Simulation summary

When V_O + H near the interface of o-Hf₀.₅Zr₀.₅O₂(100) on amorphous SiO₂ (in o-Hf₀.₅Zr₀.₅O₂, 1.8 Å away from interface 1) is calculated with HISS (remark: one site in one model; the passivant doesn't stay bonded at the defect; a nearby site is lower; a lower state of another sort isn't counted; includes a wider rearrangement of the stack; its depth differs with its charge; the same calculation in HSE06 missed its lab check), the transition level above valence band of orthorhombic Hf0.5Zr0.5O2 (+3/+1) is 4.10 eV.